{"formula": "Al5Sb3Se3", "sg": "#25", "xc": "HSE", "a [angstrom]": 4.164, "unit-cell edge length b [angstrom]": 12.46, "c-axis length [angstrom]": 6.031, "ρ [g/cm³]": 3.910, "average nearest-neighbor distance [angstrom]": 2.471}
{"formula": "Cu2HgPbTe4 (copper mercury lead telluride)", "sg": "#121", "xc": "r²SCAN", "a [angstrom]": 6.295, "c-axis length [angstrom]": 12.58, "ρ [g/cm³]": 6.964, "average nearest-neighbor distance [angstrom]": 2.658, "avg. distance from Cu to its 4 NNs [angstrom]": 2.582}